Compound  Space group  System  Functional  Result
Pb2Sn4CdHgTe8  Fmmm  -  r2SCAN meta-GGA  cell parameter a 8.951 angstrom; cell length b 12.76 angstrom; unit cell dimension c 17.88 angstrom; crystallographic density D_x 7.232 g/cm^3; mean nearest-neighbor separation 3.114 angstrom
trigonal Rb₂LiCrI₆  #164  (0001) in-plane biaxial strain of -2.25%, no out-of-plane cell relaxation  DFT (PBEsol)  magnetization M 0.30 Bohr magnetons per atom